| compound | symmetry | system | functional | result |
|---|---|---|---|---|
| orthorhombic Co3 Ir1 Ni2 Ru2 | Pmmm | ε_biax = +0.75% in the (001) plane | PET-OMat-S (machine-learned potential) | energy relative to the unstrained cell 1.340 meV/atom; mean in-plane stress, positive in tension 2.329 GPa |
| tetragonal Ir3 La2 Pd1 Si4 | P4̄m2 | - | r²SCAN | bulk modulus 163 GPa |